Simulation summary

At the DFT (r2SCAN) level, Lu2ScAlO6 (I4/m) (at 9 GPa) shows a volume strain εV of -4.193 %. At the DFT-PBEsol level, tetragonal Cs2SrV4O12 (P4/mmm, no. 123) (at a pressure of 1.5 GPa) shows a volume strain εV of -2.629 %. At the DFT-PBEsol level, rhombohedral RuCoSi4 (R-3m, no. 166) (at a pressure of 7.5 GPa) shows a volume strain εV of -3.627 %. According to DFT-PBE, tetragonal GaAl2SbAs2 (I-4m2, no. 119) (at a pressure of 6 GPa) has a volume strain εV of -8.197 %.